Crystal & Symmetry & Case & Method & Remark & Magnetization M [μ_B/atom] \\
\hline
FeCo2 & C2/m & (110) surface, 13.6 Å film & HSEsol & - & 2.33 \\
SrMn$_{2}$Ge$_{2}$ & No. 69 & - & optB86b-vdW & doubtful: the result may owe much to the strain of another method's geometry & 1.29 \\
Co$_{4}$Pd$_{2}$PtMn$_{2}$ & No. 12 & - & HSE06 & - & 1.86 \\
CoAs2O6 & P-31m & - & LDA & not the ground state & 0.33 \\
Co3Pt4Cu & P4/mmm & (110) surface, 7.6 Å film & r²SCAN+rVV10 & - & 0.96 \\
MnAl & No. 123 & - & HISS & - & 1.73 \\
EuZnSbF & No. 129 & - & r2SCAN & - & 1.74 \\
MnPd$_{3}$Ga$_{2}$ & No. 123 & - & HSE06 & - & 0.78 \\
Ti$_{8}$Co$_{5}$Ir$_{3}$ & No. 139 & - & vdW-DF-cx & - & 0.42 \\
BaMnRhAs$_{2}$ & No. 119 & - & PBEsol & - & 0.45 \\
CoPdNi$_{3}$ & No. 160 & - & LDA & - & 0.77 \\
Ru2CoAl2 & I4/mmm & (001) surface, 21.1 Å film & HSE06 & - & 0.60 \\